o-HfO2 (Pca21), nearest-neighbor Vac(Hf)–Vac(O) pair, charge -3, spin 1/2, on the O site with 3 Hf at a mean 2.10 Å, about C1 symmetry, nucleus: O with 3 Hf at 2.05 to 2.16 Å, 2.11 Å from the atom with the most spin | HSE (remark: the electron may be partly the host's own) | isotropic ¹⁷O hyperfine coupling a -9.12 MHz | axial ¹⁷O hyperfine coupling b (A∥ = a + 2b) -1.46 MHz | quadrupole coupling eQVzz/h of ¹⁷O 2.32 MHz | field-gradient asymmetry η 0.72 | net spin on the atom (in its Voronoi cell) 0.037 electrons | net s spin on the atom (in its PAW sphere) 0.001 electrons
α-quartz SiO2, Tc(Si) defect, charge +2, spin 1/2, about C2 symmetry, nucleus: O with 2 Si at 1.58 to 1.62 Å, 3.91 Å from the atom with the most spin, mean of 2 alike | HSE | isotropic ¹⁷O hyperfine coupling a -0.46 MHz | axial ¹⁷O hyperfine coupling b (A∥ = a + 2b) -0.53 MHz | quadrupole coupling eQVzz/h of ¹⁷O -5.50 MHz | field-gradient asymmetry η 0.28 | net spin on the atom (in its Voronoi cell) 0.002 electrons | net p spin on the atom (in its PAW sphere) 0.001 electrons